MACE-MPA-0 (machine-learned potential) run on V2WCr3 [Cmmm] finished: bulk modulus B = 292 GPa
PET-OMat-S (machine-learned potential) run on Ta3Nb4Co6 [R-3m] finished: ΔEf = -0.2 eV per atom
PBEsol run on Zn5Pd [#38], (110) face, 5.8 Å thin film finished: average nearest-neighbor distance ⟨dNN⟩ = 2.533 Å, vertical distance between the film's topmost and bottommost nuclei = 4.502 Å, minimum atomic pair distance r_min = 2.443 Å
r2SCAN run on Cu5RuTi6 [#8], V(Ti) (q = 0) center (site 3 of 4), periodic cell with 36 atoms finished: electronic density of states near the Fermi level (within about 0.4 eV) = 0.802 states/eV per atom
Stillinger-Weber (force field) run on Hg3Cd3SeTe5 [#156] finished: C44 = 15.84 GPa, polycrystalline Poisson's ratio ν (Hill average) = 0.322
PBEsol run on Ga3NPSb [#8], (010) face, 7.5 Å thin film finished: E_vac − E_VBM = 5.1 eV
r2SCAN run on Ir2LaGe [#141], Si(Ge) center, 25% Si doping finished: electronic density of states near the Fermi level (within about 0.4 eV) = 0.369 states/eV per atom
r²SCAN+SOC run on Ga4Zr5 [#193], Hf(Zr) center (14-fold site), 1 out of 20 finished: energy of substitution = 0.2 eV
HSE06 run on Ca4BaTe2Se3 [#8] finished: V/N = 31 Å3/atom
HSE06 run on La5PSe4 [#139] finished: electronic density of states near the Fermi level (within about 0.2 eV) = 0.387 states/eV per atom
r2SCAN run on In2Al3P3S3 [Pmm2] finished: bulk modulus B = 52 GPa
PBEsol run on InAsS [#11], Si(As) center, 1 out of 8 finished: lattice constant a = 3.986 Å, lattice parameter b = 3.800 Å, c-axis length = 8.419 Å, avg. dopant–NN distance (3 neighbors) = 2.512 Å, relative change in mean atomic volume = 0.055 %
r²SCAN+rVV10+SOC run on MoTiW2S8 [#156], Sb(Mo) center, 1 out of 4 finished: electronic density of states near the Fermi level (within about 0.4 eV) = 0.205 states/eV per atom
r2SCAN run on Zn4YMg8 [#139], Cu(Mg) center (14-fold site), 1 out of 32 finished: electronic density of states near the Fermi level (within about 0.4 eV) = 0.322 states/eV per atom
GAM run on InTi2ZrB [#10], Nb(Zr) center, 1 out of 6 finished: energy of substitution = 0.2 eV
PET-OMAD-S+D3(BJ) (machine-learned potential) run on In4Al2PAs5 [#1] finished: longitudinal sound speed in the polycrystalline material = 4.478 km s⁻¹, aggregate shear-wave velocity VS = 2.350 km s⁻¹, elastic-constant Debye temperature TD = 267.5 K